Computed values

We ran r2SCAN on r2SCAN+rVV10 geometries on an Al atom (bonded to 3 C, and to 2 O of the surface) of intact adsorbed AlMe3 on hydroxylated monoclinic HfO2(-111), with 2.3 terminal OH and 2.3 bridging OH per nm² (coverage 0.76 per nm²) and found that its initial-state Bader charge of Al (no core hole) is 2.39 e, its atoms-in-molecules (AIM) charge on Al with the core vacancy present and its charge counted is 2.52 e and its change in adsorbate Bader electron population from the ground state to the core-hole state (overestimates electron transfer) is 0.30.